- PtMo [P-6m2], lattice fixed to that of MoRu: optB88-vdW computed bandgap energy 0.00 eV
- Ag3PSe4 [Pmn21]: GW (G₀W₀@r²SCAN) computed bandgap energy 1.37 eV
- Sr8PtAu [C2/m]: HSE06 computed bandgap energy 0.00 eV
- SnPbBa2Se3S [Pm], +2% [001] uniaxial strain, lateral dimensions fixed: DD-r²SCANH computed bandgap energy 2.17 eV